DFT results

[r2SCAN molecular dynamics] surface obtained by adding 3.4 HBr units per nm² to clean Si(100) with p(2×2) dimer buckling, recoil ejection of SiBr from the surface, T = 0 K, supercell area 1.18 nm², outward normal recoil of the whole SiBr species, with its Si atom 2.07 Å deeper than the topmost atom and 3 Si–Si bonds to the surface (remark: not checked against measurements): estimated outward translational kinetic energy of emitted SiBr far from the surface, given a recoil of 20.1 eV = 9.73 eV, estimated outward translational kinetic energy of emitted SiBr far from the surface, given a recoil of 22.43 eV = 12.87 eV